Computed values

| Formula | Space group | System | Method | Closest Br-Mo contact [Å] | Closest Br-N contact [Å] | Distance from Br to the nearest ideal N lattice site (vacant) [Å] |
|---|---|---|---|---|---|---|
| MoN | Pnma | Br trapped at a vacancy of N, Br next to 6 Mo and 8 N | r2SCAN | 2.38 | 2.85 | 0.10 |